Computed values

compound & symmetry & system & functional & remark & result \\
\hline
K$_{2}$TiTeS$_{2}$ & Cmcm & - & r2SCAN+rVV10 & - & net magnetic moment μ 0.00 μB/atom \\
(110) PdTa surface & P4/nmm & - & the study of a molecule's splitting in DFT (r2SCAN, on a path from the gas that only a learned potential relaxed) & on (110) & r2SCAN activation energy for H$_{2}$ dissociation from the gas phase 0 eV \\
Sn$_{3}$In$_{3}$Zr$_{10}$ & P$\bar{6}$2m & - & r2SCAN+rVV10 & - & crystallographic density D$_{x}$ 7.39 g/cc; E$_{hull}$ (compound itself excluded from the hull) 2 meV atom⁻¹; cohesive energy of the solid 5.41 eV per atom; total DOS at the Fermi energy 0.33 per eV per atom \\
Bi$_{4}$SiSe$_{7}$ & P$\bar{3}$m1 & As in an interstitial position (As$_\text{i}$) & the study of a defect (r2SCAN+rVV10, against HSE06's band edges) & - & defect formation enthalpy at mid-gap E$_{F}$ under the growth conditions most favourable to the defect 0.16 eV; interstitial formation energy at mid-gap (elemental reference) 0.07 eV \\
PdCuAsSe$_{2}$ & P2$_{1}$/c & - & r2SCANh & - & ΔE$_{f}$ -0.20 eV per atom \\
Cs$_{3}$P$_{2}$I$_{9}$ & P$\bar{3}$m1 & - & r2SCAN+rVV10 & - & ΔE$_{f}$ -0.84 eV per atom \\
(010) InNiMg surface & Fddd & spin polarization neglected & GGA-PBEsol & - & work function Φ 3.81 eV \\
Zn3Mo2O9 & P21/m & interstitial Ni & the study of a defect (r2SCAN, against HSE06's band edges) & - & defect formation enthalpy at mid-gap E$_{F}$ under the growth conditions most favourable to the defect 1.12 eV; interstitial formation energy at mid-gap (elemental reference) 0.88 eV \\